Computed values

[GGA-PBEsol] TiVMoN3 (P3m1), at 6 GPa: DOS within ~0.2 eV of E_F = 0.509 states/eV per atom
[MS2] Hf3V2N5 (Immm): DOS within ~0.2 eV of E_F = 0.302 states/eV per atom, spin polarization P close to the Fermi level = 32.27 %, maximum site-projected spin moment = 1.909 Bohr magnetons
[DFT-LDA] Lu3NiGa5 (P-62m), [0001] axis strained uniaxially by +1%: DOS within ~0.2 eV of E_F = 0.275 states/eV per atom
[GGA-PBEsol] Pt3Au (Pm-3m): DOS within ~0.2 eV of E_F = 1.044 states/eV per atom